Calculated properties

Within GW (G0W0@r2SCAN), orthorhombic Ca₄N₂S [No. 63] is found to have a computed E_gap of 2.10 eV. Within r2SCAN+U, trigonal AmMnO₆Sb [No. 163] is found to have a computed E_gap of 0.32 eV. tetragonal Cu₂In₂NiPtZr₂ [No. 115] was studied in r2SCAN meta-GGA, where its computed E_gap equals 0.00 eV. Within HSE06 hybrid DFT, Cs2MnICl6 [I4/mmm] is found to have a computed E_gap of 1.51 eV. Within HSE06 hybrid DFT, Na2SnGeO4 [Pmn21] is found to have a computed E_gap of 3.83 eV. tetragonal ordered SrRh₂Sn₁.₅Ge₀.₅ [No. 115] was studied in HSE06 hybrid DFT, where its computed E_gap equals 0.00 eV. Within HSE06 hybrid DFT, monoclinic C₉H₁₀BF₃N₃P [No. 4] is found to have a computed E_gap of 4.14 eV. monoclinic C₈H₁₃NO₃S [No. 4] was studied in r2SCAN+rVV10, where its computed E_gap equals 5.36 eV.